Calculated properties

Within r2SCAN with hybrid band edges, amorphous Sr2Y2O5 on 4H-SiC (remark: a learned potential made the glass; this method failed a lab check: barrier for electrons) is found to have a CBO (Sr2Y2O5 minus 4H-SiC) of -0.143 eV. P21/c La2SiO5(10-1) on C2/m As2Te3(001) was studied in r2SCAN+rVV10 with HSE06 band edges, where its valence band offset (La2SiO5 relative to As2Te3) equals -2.69 eV and its conduction band offset (La2SiO5 relative to As2Te3) equals 2.89 eV. Within HSE06 + SOC, the GaAs0.125Sb0.875–In0.5Al0.5As heterointerface (substrate: AlAs0.55Sb0.45(001)) is found to have a conduction band offset (In0.5Al0.5As relative to GaAs0.125Sb0.875) of -0.276 eV, a valence band offset (GaAs0.125Sb0.875 relative to In0.5Al0.5As) of 1.04 eV, a calculated Eg(GaAs0.125Sb0.875) of 0.656 eV and a calculated Eg(In0.5Al0.5As) of 1.42 eV. Within r2SCAN+rVV10 with HSE06 band edges, TiAl(101) on ZrO2(001) (baddeleyite structure) is found to have an n-type SBH of 0.932 eV. Within r2SCAN+rVV10, P63/mmc InSe(0001) on R-3 CrCl3(0001) is found to have an ideal work of separation (W_sep) of 0.197 J m⁻², a minimum interfacial distance of 3.51 Å and an interfacial dipole of 0.0316 eV. Within r2SCAN+rVV10, cubic K2Pt(110) covered by monoclinic HfZrO4(001) [ferroelectric hafnia (100)] is found to have an ideal work of separation (W_sep) of 1.05 J m⁻², a minimum interfacial distance of 2.55 Å and an interfacial dipole of 2.33 eV. Pb(111) deposited on rock salt-structured NbN(110) was studied in r2SCAN+rVV10, where its interfacial distance equals 2.47 Å. Within r2SCAN+rVV10, tetragonal LaCuOSe(100) covered by cubic CdSe(110) is found to have an ideal work of separation (W_sep) of 0.542 J m⁻², a minimum interfacial distance of 2.69 Å and an interfacial dipole of 0.783 eV. hexagonal MnSb(10-11) covered by hexagonal Co(10-10) was studied in r2SCAN+rVV10, where its ideal work of separation (W_sep) equals 3.25 J m⁻², its minimum interfacial distance equals 2.39 Å and its Φ(Co) − Φ(MnSb) equals 1.34 eV. Within r2SCAN+rVV10, cubic AlSb(111)B covered by hexagonal Ti2AlN(0001), fit 2 (remark: this method failed a lab check: work of separation) is found to have an ideal work of separation (W_sep) of 3.50 J m⁻². Within HSE06 + SOC, the In0.25Ga0.75As0.4375P0.5625–In0.125Al0.875P heterointerface (substrate: GaAs(001)) is found to have a conduction band offset (In0.125Al0.875P relative to In0.25Ga0.75As0.4375P0.5625) of -0.251 eV, a valence band offset (In0.25Ga0.75As0.4375P0.5625 relative to In0.125Al0.875P) of 0.602 eV, a calculated Eg(In0.25Ga0.75As0.4375P0.5625) of 1.60 eV and a calculated Eg(In0.125Al0.875P) of 1.95 eV. Within r2SCAN+rVV10 with HSE06 band edges, the cubic BaTe(100)/tetragonal Ca4P2O(001) interface is found to have a valence band offset (BaTe relative to Ca4P2O) of -0.547 eV and a conduction band offset (BaTe relative to Ca4P2O) of -0.539 eV. a cubic Al(111)/cubic K2Te(111) stack was studied in r2SCAN+rVV10 with HSE06 band edges (remark: this method failed a lab check: a barrier's change between two metals on one substrate), where its n-type SBH equals 1.14 eV and its p-type SBH equals 1.64 eV. the Al0.125Ga0.875As0.375Sb0.625–Zn0.8125Mg0.1875Se0.8125Te0.1875 heterointerface (substrate: ZnS0.25Te0.75(110)) was studied in HSE06 + SOC, where its valence band offset (Al0.125Ga0.875As0.375Sb0.625 relative to Zn0.8125Mg0.1875Se0.8125Te0.1875) equals 1.25 eV, its calculated Eg(Al0.125Ga0.875As0.375Sb0.625) equals 0.827 eV and its calculated Eg(Zn0.8125Mg0.1875Se0.8125Te0.1875) equals 1.98 eV. Within r²SCAN, HfTi3N (Pm-3m) is found to have a crystallographic density Dx of 7.41 g/cc, an E_coh of 5.80 eV per atom and a DOS at EF of 0.867 per eV per atom. the In0.125Ga0.875As0.8125P0.1875–In0.4375Al0.5625As0.1875P0.8125 heterointerface (substrate: GaAs(001)) was studied in HSE06 + SOC, where its conduction band offset (In0.4375Al0.5625As0.1875P0.8125 relative to In0.125Ga0.875As0.8125P0.1875) equals 0.197 eV, its valence band offset (In0.125Ga0.875As0.8125P0.1875 relative to In0.4375Al0.5625As0.1875P0.8125) equals 0.607 eV, its calculated Eg(In0.125Ga0.875As0.8125P0.1875) equals 1.30 eV and its calculated Eg(In0.4375Al0.5625As0.1875P0.8125) equals 2.11 eV.